Calculations on the band of the rock of NH2 bonded to two Mo (mixed with the twist of NH2 bonded to two Mo; 2 modes per cell) at the reacting site after the step N2H4 → NH2* + NH2* (N2H4 dissociates at its N-N bond) on bare Mo(110) (1.1 nm² cell) with DFT-PBEsol (remark: such values missed their lab check in r2SCAN+rVV10; the product may have lower forms) yield a harmonic vibrational frequency (intensity-weighted average) of 593 1/cm. With rev-vdW-DF2, we obtain for the band of the scissor of NH2 bonded to Si (one mode per cell) at the reacting site after the step N-H* + SiMe3(NMe2) → N-SiMe3* + HNMe2 on β-Si3N4(10-10) with NH2 and NH coverages of 4.5 and 4.5 nm⁻² (cell area 1.3 nm²) (remark: such values missed their lab check in r2SCAN+rVV10; the product may have lower forms) a harmonic frequency of 1556 1/cm. Calculations on a defect pair of the fluorine interstitial and sulfur incorporated on the nitrogen sublattice (F_i–S_N) in wurtzite gallium mononitride [#186] (charge 0, Cs symmetry, local vibrational mode: the 2nd highest of 7, mostly of atoms other than the defect's F) with RPBE at r2SCAN's lattice (remark: may lie within the host's longitudinal optical band) yield a harmonic vibrational frequency of 769 1/cm. Calculations on a defect pair of a vacancy on the oxygen sublattice and carbon incorporated on the oxygen sublattice (V_O–C_O) in ferroelectric orthorhombic hafnium dioxide (charge +3, at a 3-fold site of O and a 4-fold site of O, C1 symmetry, local vibrational mode: the only one, mainly a stretch of O-C) with PBEsol at r2SCAN's lattice (remark: its lab check passed, but had no case like this) yield a harmonic vibrational frequency of 1068 1/cm. Calculations on the band of the symmetric C-H stretch of CH3 bonded to Si (2 modes per cell) at the reacting site after the step O-H* + SiMe3(OEt) → O-SiMe2(OEt)* + CH4 on α-cristobalite SiO2(101) with 4.9 single silanols per nm² (1.6 nm² cell) with r2SCAN+rVV10 (remark: such values missed their lab check in r2SCAN+rVV10; the product may have lower forms) yield a harmonic vibrational frequency (intensity-weighted average) of 3016 1/cm, a Morse-corrected vibrational frequency of 2889 1/cm and a harmonic frequency of the deuterated isotopologue (D replacing H) of 2167 1/cm. Calculations on the band of the antisymmetric N-C stretch of CH3 bonded to N (mixed with the rock of CH3 bonded to N; one mode per cell) at the reacting site before the step O-H* + O-SiMe2(NMe2)* → (O)2SiMe2* + HNMe2 (earlier: SiMe2(NMe2)2 binds at O-H and loses NMe2 as HNMe2) on amorphous InGaZnO4 with a surface OH density of 6.9 nm⁻² (cell area 1.2 nm²) with rev-vdW-DF2 (remark: such values missed their lab check in r2SCAN+rVV10; one small patch, and a learned potential made the glass) yield a harmonic frequency of 1129 1/cm. With r2SCAN+rVV10, we obtain for the band of the antisymmetric C-H stretch of CH3 bonded to Si (2 modes per cell) at the reacting site after the step SiH3CH3(g) → SiH2CH3* + H* (at the two atoms of one dimer (bare Si and bare Si)) on clean Si0.5Ge0.5(001)-2×1 (2.5 nm² cell) (remark: the product may have lower forms) a harmonic vibrational frequency (intensity-weighted average) of 3105 1/cm, a Morse-corrected vibrational frequency of 2978 1/cm and a harmonic frequency of the deuterated isotopologue (D replacing H) of 2297 1/cm. Calculations on the band of the C-C stretch of CH bonded to two C and Ir (mixed with the bend of CH bonded to two C and Ir; the 2nd highest in wavenumber of 3 such; one mode per cell) at the reacting site after the step RuCp2 → Ru(C5H5)* + C5H5* on adsorbate-free Ir(111) (cell area 1.0 nm²) with rev-vdW-DF2 (remark: such values missed their lab check in r2SCAN+rVV10; the product may have lower forms) yield a harmonic frequency of 1242 1/cm. With rev-vdW-DF2, we obtain for the band of the symmetric C-H stretch of CH3 bonded to Si (3 modes per cell) at the reacting site after the step O-H* + SiMe3(NMe2) → O-SiMe3* + HNMe2 on silicon (111) surface terminated with one OH group per outermost atom (cell area 1.2 nm²) (remark: an idealized termination; the product may have lower forms) a harmonic vibrational frequency (intensity-weighted average) of 2927 1/cm.